First-principles data

With DFT-PBEsol, we obtain for ordered CdS0.25Se0.5Te0.25 in P-4m2, No. 115 (under uniaxial strain of +0.5% in the [001] direction) a mh* (harmonic average over directions) of 0.140 m_0, a strain energy of 0.033 meV/atom and a stress along the uniaxial loading direction (positive for tension) of 0.122 GPa.
With TASK, we obtain for Cl6Cs2NaYb in Fm-3m, No. 225 (+1.2% isotropic strain within the (001) plane) (remark: doubtful) a mh* (harmonic average over directions) of 2.218 m_0.
With DFT-PBEsol, we obtain for HgRb2Se4Sn in I-42m, No. 121 a mh* (harmonic average over directions) of 0.626 m_0, a G_Hill of 10.77 GPa, an isotropic Young's modulus in the Voigt–Reuss–Hill (VRH) scheme of 27.52 GPa, a single-crystal elastic constant C11 of 36.25 GPa and a single-crystal elastic constant C12 of 11.21 GPa.
With DFT-PBEsol, we obtain for inverse spinel Mg2O4Ti in Imma, No. 74 (+3% isotropic strain within the (001) plane) (remark: doubtful) a mh* (harmonic average over directions) of 2.799 m_0.
With vdW-DF-cx, we obtain for C2H12Ga2N2 in P2_1/c, No. 14 (remark: doubtful) a mh* (harmonic average over directions) of 2.417 m_0.
With DFT-r2SCAN, we obtain for higher manganese silicide Mn4Si7 (under uniaxial strain of -1.6% in the [001] direction) a mh* (harmonic average over directions) of 1.856 m_0, a strain energy of 3.609 meV/atom and a stress along the uniaxial loading direction (positive for tension) of -6.284 GPa.
Calculations on K3SbO4 in P-43n (-1.5% biaxial strain in the (001) plane) with DFT-PBEsol (remark: doubtful) yield a mh* (harmonic average over directions) of 5.607 m_0.
With DFT-r2SCAN, we obtain for GaLi2Se4Tl in I-42m, No. 121 (sheared by +1.5% between the [001] and [110] axes) a mh* (harmonic average over directions) of 0.403 m_0, a strain energy of 0.186 meV/atom and a shear stress σs of 0.273 GPa.
With BLYP, we obtain for MgS4Se2Zn5 in P3m1, No. 156 a mh* (harmonic average over directions) of 0.425 m_0.
With OFR2, we obtain for AsCaO6Sb in P-31m, No. 162 (at the lattice parameters of SrSbAsO6) (remark: doubtful) a mh* (harmonic average over directions) of 5.198 m_0.
With mTASK, we obtain for C6H4ClNO in P2_1, No. 4 (remark: doubtful) a mh* (harmonic average over directions) of 3.944 m_0.
With DFT-HSE06, we obtain for AgGaSe2O8 in C2/m (remark: doubtful) a mh* (harmonic average over directions) of 3.338 m_0.